Calculated properties

With PBEsol, we obtain for Co3NPb (space group No. 221) (remark: without LO-TO splitting) a highest optical phonon frequency at Γ of 478 cm-1.
Calculations on O8TiV2W (space group No. 6) with SevenNet-0 (machine-learned potential) (remark: without LO-TO splitting) yield a highest optical phonon frequency at Γ of 708 cm-1.